Compound & Space group & System & Functional & Remark & Result \\
\hline
Ca4Cu & Cc & Li_Cu, 1/6 substitution & r²SCAN & - & lattice parameter a 9.741 angstrom; b 9.723 angstrom; cell length c 7.435 angstrom; ⟨d_NN⟩ (dopant site, 8-fold coordination) 3.369 angstrom; atomic volume change ΔΩ/Ω_0 2.375 % \\
TaMo3Se8 & Pmm2 & - & HSEsol & - & N(E) within ~0.4 eV of E_F 0.227 states/eV per atom \\
Ti2Si3 & P6_3/mmc & Zr_Ti, 1/16 substitution & GGA-PBEsol & - & N(E) within ~0.4 eV of E_F 0.539 states/eV per atom \\
1T-TiSe2 & P-3m1 & - & r2SCAN+rVV10 & - & N(E) within ~0.4 eV of E_F 0.285 states/eV per atom \\
CsRbPb2Bi2 & Imm2 & (010) surface, 14.0 Å film & PET-OMAD-S (machine-learned potential) & - & E_surf 0.19 J m⁻² \\
AgCu2Sn4 & R-3m & (10-11) surface, 3.7 Å film & GGA-PBEsol & - & E_vac − E_F 4.37 eV \\
Au2Cu3InSn6(10-10) & P-3m1 & film thickness 7.4 Å & HSE & doubtful: it includes the strain energy of another functional's geometry & E_surf 0.56 J m⁻² \\
Sr3Bi2(10-11) & R-3c & film thickness 10.4 Å & SCAN+rVV10 & - & electron affinity χ 2.81 eV \\
RhGa4(0 0 1) & P-42_1c & film thickness 9.7 Å & optB88-vdW & doubtful & N(E) within ~0.2 eV of E_F 0.286 states/eV per atom \\
MgAg2SnTe3Se & Cm & - & HSE & - & energy relative to the composition-weighted average of MgAg2SnTe4 and MgAg2SnSe4 in their I-42m forms 6.342 meV/atom \\
La2PtGa(0 1 0) & P2_1/m & film thickness 13.0 Å & r²SCAN & - & E_surf 0.95 J m⁻² \\
PdPt3Se8 & R-3 & - & SCAN & doubtful: it includes the strain energy of another functional's geometry & formation energy per atom -0.23 eV atom⁻¹ \\
Ag2GeSSe2(0 1 0) & Cmc2_1 & film thickness 10.7 Å & HSE & - & theoretical bandgap 1.70 eV \\
PbCd3S4 & Cm & - & HSE & - & K_0 33 GPa \\
Cs2ZrBr5I & I4mm & neutral Li interstitial, 36-atom cell & HSE & - & theoretical widest band gap in the vicinity of the Fermi level 2.901 eV; net spin magnetisation per cell 1 Bohr magnetons; maximum spin magnetic moment on a single atom 0.258 Bohr magnetons \\
Ru3CuAl2 & P-3m1 & - & BEEF-vdW & - & N(E) within ~0.2 eV of E_F 1.103 states/eV per atom \\
Ag2HgGeSe2Te2(1 1 0) & Fmm2 & film thickness 6.1 Å & r²SCAN & doubtful: the cells may differ in a second way, such as a distortion that only some of them made, so their differences needn't come from the stated change & vertical distance between the film's topmost and bottommost nuclei 6.217 angstrom \\
TiMoSi4 & C2/m & (100) surface, 13.5 Å film & PET-OMAD-S (machine-learned potential) & - & E_surf 1.28 J m⁻² \\
Mg2Ag3In(10-10) & P-3m1 & film thickness 12.2 Å & GGA-PBEsol & - & E_vac − E_F 3.76 eV \\
Rh4CoNi5 & C2/m & (100) surface, 19.1 Å film & r²SCAN & - & net magnetization 1.05 Bohr magnetons per atom \\
GeSi2 & P63/mmc & Sb substituting for Ge, 1 in 12 & TM & doubtful: it includes the strain energy of another functional's geometry & substitution energy E_sub 0.99 eV \\
V12Al3Ge & Pmmm & - & r²SCAN & - & lattice parameter a 4.691 angstrom; b 4.746 angstrom; cell length c 9.752 angstrom \\
Na2ReI6 & P-31m & - & M06-SX & not the ground state & theoretical bandgap 1.22 eV \\
Mn2IrN(11-20) & P-6m2 & film thickness 11.9 Å & HSE & - & theoretical bandgap 0.00 eV \\
ScSe2 & - & Y_Sc in a sheet, 1/12 substitution & HISS & - & theoretical widest band gap in the vicinity of the Fermi level 3.045 eV; theoretical ε(lowest unoccupied) − ε(highest occupied) 3.045 eV \\
SrS2O6 & - & Cl substituting for S in a sheet, 7.14% Cl & r²SCAN & - & VBM depth below vacuum 6.32 eV \\
KAuTe2 & P4/mbm & - & SCAN+rVV10 & doubtful & m_h* (harmonic average over directions) 1.202 m0 \\
Y5Zr3N8 & R-3m & V_N^{×} (next to 4 Y and 2 Zr), 32-atom simulation cell, with respect to the elemental phases & mBEEF & doubtful: it includes the strain energy of another functional's geometry & E_form 4.24 eV \\
IrPt2PdSi4 & Pm & Ge substituting for Si (site 4 of 4), 25% Ge & r²SCAN & - & lattice parameter a 5.566 angstrom; b 3.585 angstrom; cell length c 6.065 angstrom; ⟨d_NN⟩ (dopant site, 8-fold coordination) 2.632 angstrom; atomic volume change ΔΩ/Ω_0 2.348 % \\
RuPt(1 1 0) & P4/mmm & film thickness 11.4 Å & GGA-PBEsol & - & E_surf 2.79 J m⁻² \\
Ga3AlN2As2 & Pm & neutral Al-on-As antisite (next to 1 Al and 3 Ga), 32-atom cell & r2SCAN+SOC & - & N(E) within ~0.4 eV of E_F 0.117 states/eV per atom \\
In2Ga3As3Sb2 & Imm2 & - & r²SCAN & - & cell volume per atom 27.4 Å^3/atom \\